{"formula": "a-InGaZnO4 (cooling rate 270 K/ps)", "case": "Ga atom (neighbours O at 1.88, 1.88, 1.97 and 2.02 Å; H at 1.79 Å; nearest metal Zn at 2.94 Å; 1.53 Å from the defect) at an O vacancy holding one H (charge +1; as H on metal; the missing O was bonded to 2 In and 1 Ga; nearest metals Ga at 1.5 Å, In at 2.2 Å, In at 2.7 Å, Ga at 3.5 Å and Ga at 3.6 Å)", "xc": "HSE06 on r2SCAN geometries", "remark": "such values missed their lab check; a learned potential made the glass", "⁷¹Ga QCC (C_Q) [MHz]": 15.7, "ηQ": 0.83}